{"compound": "O vacancy with 2 N in place of 2 O beside it near the interface of orthorhombic Hf0.5Zr0.5O2(100) on amorphous SiO2", "system": "in o-Hf0.5Zr0.5O2, 0.7 Å away from interface 1", "method": "DFT (r2SCAN)", "remark": "one site in one model; involves a charge at which two N have bonded as N2 or its anion; the defect moves or rebonds away from this site; includes a wider rearrangement of the stack; its depth differs with its charge; the same calculation in HSE06 missed its lab check", "position of the +6/+4 level above the valence-band top of orthorhombic Hf0.5Zr0.5O2 [eV]": 0.78}